Calculated properties

r²SCAN+rVV10 predicts that La2O2Se [P-3m1] has a formation energy per atom of -3.43 eV per atom.

r²SCAN predicts that the cesium thallium cadmium fluoride Cs$_3$Tl$_2$Cd$_2$F$_{13}$ [No. 139] has a theoretical energy gap of 2.49 eV.

the learned potential PET-OMat, at its own relaxed structure and not DFT's predicts that the terbium scandium nickel antimonide TbScNiSb$_2$ [No. 187] has an equilibrium volume predicted by a machine-learned interatomic potential of 22.89 A^3/atom, a formation energy ΔE$_f$ with structures relaxed and evaluated by a machine-learned interatomic potential of -0.863 eV per atom and a machine-learned force field energy above the hull of competing phases at MLFF-optimised geometries of 124 meV per atom.

HSE06 predicts that the strontium calcium titanium oxide SrCaTiO$_4$ [No. 39] has a theoretical energy gap of 3.60 eV.

r²SCAN predicts that Y$_2$CBr [No. 194] has a density ρ of 5.39 g/cm3, a formation energy ΔE$_{cp}$ relative to the most competing phases of -19 meV per atom, a cohesive energy of 5.46 eV per atom and an electronic DOS g(E$_F$) of 0.47 per eV per atom.

r²SCAN+rVV10 predicts that Tl3Be2F7 [R3m] (no spin) has a theoretical energy gap of 4.23 eV.

r²SCAN+U+rVV10 predicts that KNiPO$_4$·H$_2$O [No. 31] has a density ρ of 3.32 g/cm3 and a formation energy ΔE$_{cp}$ relative to the most competing phases of -22 meV per atom.

r²SCAN+rVV10 gives TlMn3GaO8 [R-3m] a formation energy per atom of -1.90 eV per atom.

rev-vdW-DF2 gives the platinum beryllium telluride Pt$_3$Be$_2$Te$_2$ [No. 166] a formation energy per atom of -0.43 eV per atom.

r²SCAN gives the radium copper oxide RaCuO$_2$ [No. 63] a largest local moment of 0.57 Bohr magnetons, a saturation magnetic polarisation J$_s$ of 0.00 T and an energy of the lowest non-ferromagnetic order relative to the ferromagnetic state of -5 meV per magnetic atom.

r²SCAN+rVV10 predicts that RbZn2(BO3)F2 [R32] has a compression modulus of 40 GPa.

r²SCAN+rVV10 gives Zn(OCN)$_2$ [No. 164] an average volume per atom of 12.2 A^3/atom.